Computed values

With hybrid DFT (HSE06), we obtain for an Al vacancy near the interface of SiO2 on the polar faces of Al0.25Ga0.75N (0.6 Å into the Al0.25Ga0.75N from interface 1, the metal face, (0001), of Al0.25Ga0.75N against SiO2, at a site bonded to 3 N + 1 O) (remark: one site in one model; a metastable level; includes a wider rearrangement of the stack; a broken-symmetry spin state; this method missed its lab check; includes rebonding) an ε_vert(+1→0) − E_VBM(Al₀.₂₅Ga₀.₇₅N) of 3.42 eV, a lattice relaxation energy following the vertical +1 → 0 transition of 1.33 eV and a total mass-weighted displacement, +1/0 of 22.4 amu^½ Å.